Computed values

SrCaSn in F-43m, (110) surface, 13.6 Å film by HSEsol => computed E_gap 0.66 eV
K2PdF3Br(010) slab in No. 38, 19.8-Å-thick slab by HISS+SOC => computed E_gap 3.30 eV
zirconium rhodium germanide ZrRh3Ge2 in No. 194, (10-10)-oriented surface, 3.7-Å-thick slab by HSE06 => computed E_gap 0.00 eV
La3Cu4P4O2(101) slab in No. 139, 11.8-Å-thick slab by N12 => computed E_gap 0.00 eV
calcium zirconium nickel antimonide CaZrNi2Sb2 in No. 160, (11-20)-oriented surface, 8.7-Å-thick slab by HSE06 => computed E_gap 0.67 eV
Ca4Sn2N in I41/amd, (001) surface, 21.5 Å film by HSEsol => computed E_gap 0.00 eV
B3N2P(100) slab in No. 119, 5.5-Å-thick slab by PBEsol+D3(BJ) => computed E_gap 0.00 eV
Ruddlesden-Popper Ba2SnO4 in I4/mmm by PBE0 => computed E_gap 5.12 eV
Ba2Sc2CuAgSe6 in No. 6 by HSE06 => computed E_gap 1.41 eV
calcium gold antimonide Ca6AuSb2, (10-10)-oriented film, thickness ≈ 14 Å, indices referred to the ordered cell, Ba substituted for the outermost Ca by HSE06 => computed E_gap 0.00 eV
ordered LiHf0.75Ti0.25RhPb in No. 215 by EV93 => computed E_gap 1.16 eV
ordered Zn0.375Cd0.625Te in No. 1 by GW (G0W0@r2SCAN) => computed E_gap 1.78 eV
TaNiP in Pnma, (010) surface, 7.1 Å film by HSE06 => computed E_gap 0.00 eV
iron telluride Fe2Te in No. 164, two-dimensional structure, 2L by HSE06+D3(BJ) => computed E_gap 0.00 eV
LuOBiS2 in No. 129 by MN15 => computed E_gap 3.01 eV
magnesium silver gallium sulfide Mg2AgGaS4 in No. 42 by evGW0@r2SCAN => computed E_gap 3.69 eV
strontium lanthanum copper selenide SrLaCuSe3 in No. 11, (010)-oriented surface, 6.2-Å-thick slab by PBEsol => computed E_gap 1.05 eV
Sc2Sb in P4/nmm, (101) surface, 3.7 Å film by r2SCAN+SOC => computed E_gap 0.00 eV
zirconium germanate(010) slab in No. 14, 4.7-Å-thick slab by LDA => computed E_gap 2.75 eV
KTlO in C2/m, (010) surface, 3.6 Å film by r2SCAN => computed E_gap 2.04 eV
C54 titanium digermanide(001) slab in No. 70, 10.9-Å-thick slab by WC => computed E_gap 0.00 eV; vs measured: bulk TiGe2 (Fddd): band gap 0 eV (metallic, no gap)
CsSrSbBr6(11-20) slab in No. 149, 11.4-Å-thick slab by PBEsol (remark: doubtful: the cells may differ in a second way, such as a distortion that only some of them made, so their differences needn't come from the stated change) => computed E_gap 2.42 eV
copper cadmium gallium sulfide CuCd2GaS4 in No. 8, (010)-oriented surface, 9.7-Å-thick slab by HSE03 => computed E_gap 1.75 eV
InAl3P2As2 in R3m, (11-20) surface, 10.0 Å film by vdW-DF3-opt1 => computed E_gap 0.97 eV